Within LDA, HfNTi (Pmn2_1) (+1.6% [010] uniaxial strain) is found to have a density of states within about 0.2 eV of the Fermi level of 0.486 states/eV per atom.